First-principles data

A P atom (bonded to N and 2 Ta of the surface) of reacted PCl3 (split into P (on N and Ta) and 3 × Cl (on Ta)) on bare cubic TaN(100), distorted (coverage 0.65 per nm²) was studied in RPBE ΔSCF on r2SCAN+rVV10 geometries (remark: not checked against measurements; the thin slab distorts; the surface is metastable, as it has a lower form; the slab is probably too thin, so it may be 0.4 eV off; other products may be lower), where its core-level P 2p3/2 binding-energy shift (relative to P bonded to 3 Cl in gaseous PCl3, after adding the adsorbate-free surface's work function) equals -7.42 eV.